DFT results

DFT-PBEsol run on gadolinium vanadate (GdVO4) (No. 141), (1 0 0)-oriented surface, 10.8 Å thick film finished: mean distance to the nearest neighbour = 1.802 Å, distance between the film's outermost nuclei = 9.685 Å, shortest distance between two atoms = 1.662 Å
DFT-r2SCAN run on vanadium aluminum carbide (V2AlC) (No. 160), (11-20)-oriented surface, 8.6 Å thick film finished: mean distance to the nearest neighbour = 2.128 Å, distance between the film's outermost nuclei = 7.377 Å, shortest distance between two atoms = 1.889 Å